MgFeRh2C [P4/mmm]; r2SCAN; unscreened free-electron (Drude) plasma energy: 2.44 eV; lowest principal unscreened plasma frequency: 2.10 eV; lowest plasmon energy: 16.15 eV; solar absorptance at zero transmittance: 46 %; fraction of daylight transmitted by a 10-nm-thick film: 24 %; bandwidth of hyperbolic dispersion: 0.00 eV
MgRhPdZn [F-43m]; r2SCAN; elastic tensor component C11: 210 GPa; elastic tensor component C12: 116 GPa; elastic tensor component C44: 85.7 GPa
La3Ge2 [P4/mbm]; r2SCAN; Curie temperature (Tc): 54 K; mean-field critical temperature: 71 K; asymptotic Curie temperature: 69 K; energy width of the spin-wave spectrum: 253 meV
BaZnSe2 [Pmc21]; r²SCAN+rVV10; volume: 29 A^3/atom
ZrNi8Zn3 [P3m1]; r2SCAN; ΔHf: -0.2 eV per atom
HfTiFe4 [P-3m1]; r2SCAN; magnetic moment on the hafnium atom: -0.54 μ_B; magnetic moment on the titanium atom: -1.10 μ_B
LuZrF7 [P21]; r2SCAN; volume: 15 A^3/atom
Fe2Ni5Rh [Pbam]; r2SCAN; ΔHf: -0.1 eV per atom
V2RuB2 [Cmmm]; r2SCAN; real dielectric function ε1(633 nm): 4.5; imaginary part of the dielectric function at 633 nm: 29
Ba3Sr2Pt [Immm]; r2SCAN; volume dependence of the magnetic moment, ∂ln m/∂ln V: 0.80; incompressibility K: 13.1 GPa
Ba4MgU3O12 [C2/m]; r²SCAN+U shifted to the HSE06 gap; refractive index along the b axis at 589 nm: 2.10; n(589 nm) at 43° from the a axis: 2.11; refractive index at 589 nm at 43° to the c axis: 2.15
Sr11Ru4O24 [I41/a]; r²SCAN shifted to the HSE06 gap; zero-frequency electronic refractive index: 2.72; optical dielectric constant: 7.41; real refractive index (589 nm): 3.09; birefringence in the long-wavelength limit: 0.116; birefringence (λ = 589 nm): 0.343; photon energy hν at the 1 per micron onset of direct absorption: 1.30 eV